Calculated properties

Within MACE-MPA-0 (machine-learned potential), Mn3Co3Pt2 in P4mm (+2% biaxial strain in the (001) plane) (remark: not the ground state) is found to have an energy relative to the unstrained cell of 5.508 meV/atom and a mean in-plane stress, positive in tension of 3.178 GPa.